Computed values

Task: estimate the HISS result for T′-La2CuO4 [I4/mmm] (+1% biaxial strain in the (110) plane).
Answer: lowest optical phonon frequency at Γ (imaginary shown as negative) 121.8 cm-1

Task: estimate the HSE result for tetragonal Ti2NiPt [P4mm].
Answer: formation energy per atom -0.6 eV per atom

Q: What does GGA-PBEsol give for hcp Hf [P63/mmc]?
A: The density of electronic states g(E) within roughly 0.2 eV on either side of the Fermi level is 0.811 states/eV per atom, the Fermi velocity averaged over the Fermi surface is 3.914 10⁵ m/s, the unscreened plasma energy averaged over polarisation directions is 4.240 eV, the in-plane Drude plasma frequency is 4.170 eV, the bare c-axis plasma frequency ω_p,c is 4.377 eV and the direction-averaged resistivity scaling figure of merit (ρ_0λ) is 13.64 10⁻¹⁶ Ω m².

Q: What does HSE give for tetragonal MgIn2Te4 [P-42m] (remark: without LO-TO splitting)?
A: The top zone-centre optical mode is 258 cm-1.

Task: estimate the GGA-PBEsol result for monoclinic Cd6SSe2Te3 [Pm].
Answer: compression modulus 47 GPa

Q: What does HSE give for tetragonal YRu2AlSi [I4mm]?
A: The calculated band gap E_g is 0.0 eV.

Task: estimate the r2SCAN+rVV10 result for monoclinic MoSTe [C2/m] (on the lattice of HfSTe) (remark: without LO-TO splitting).
Answer: top zone-centre optical mode 271 cm-1

Q: What does r2SCAN+D3(BJ)-ATM give for monoclinic K2ThSnSe4 [P2/m]?
A: The conduction-band effective mass is 0.89 m_0.

Task: estimate the HSE result for monoclinic ordered Ba0.5Sr0.25Ca0.25CO3 [Pm].
Answer: atomic volume 14 Å^3/atom

Task: estimate the r2SCAN+SOC result for tetragonal TaZn2Al [P4/mmm].
Answer: formation energy per atom -0.2 eV per atom

Task: estimate the LDA result for orthorhombic ordered Ba0.5Sr0.5SbO2Cl [Amm2].
Answer: atomic volume 19 Å^3/atom

Q: What does r²SCAN give for cubic ordered BaS0.75Se0.25 [Pm-3m]?
A: The calculated band gap E_g is 2.5 eV.

Task: estimate the r²SCAN result for tetragonal IrCuSn4 [P4/mmm] (remark: doubtful).
Answer: bare c-axis plasma frequency ω_p,c 5.829 eV

Q: What does GGA-PBEsol give for orthorhombic ZnSiN2 (-0.5% biaxial strain in the (001) plane)?
A: The static dielectric constant is 10.

Task: estimate the PET-OMAD-S (machine-learned potential) result for A15 V3Ir (+3.6% biaxial strain in the (111) plane, other dimensions held).
Answer: elastic strain energy 53.10 meV atom⁻¹ and average of the two in-plane principal stresses (tension taken as positive) 16.72 GPa

Q: What does PET-OMAD-S (machine-learned potential) give for tetragonal ordered LaSb0.5As0.5 [P4/mmm]?
A: The Voigt–Reuss–Hill shear modulus is 12.60 GPa, the Young's modulus (Voigt–Reuss–Hill average) is 35.63 GPa, the highest zone-center phonon frequency of the computed cell is 136.3 cm-1, the ΔE_mix vs. Fm-3m LaSb and Fm-3m LaAs is 43.96 meV atom⁻¹, the ν (Hill average) is 0.414 and the polycrystalline longitudinal sound velocity is 3.711 km/s.